formula & space group & system & functional & remark & change in the relaxed work of separation per Ca atom (its segregation energy from the crystal to the new surface, negative if it embrittles) [eV] & relative change in the relaxed work of separation (from the pure crystal's) [%] & relaxed work of separation (both faces together) [J/m²] \\
\hline
rhombohedral Al$_{2}$O$_{3}$ & R-3c & (01-12) cleavage through a layer of substitutional Ca on Al sites, corundum-type structure, 2.05 Ca per nm² or 1 per 2 primitive cells of the plane, neutral cell, cut between atomic planes 1.35 Å apart, with O outermost on both sides & PBEsol on rescaled r²SCAN geometries & not checked against measurements; may depend on the slab's thickness & -2.77 & -24.6 & 2.77 \\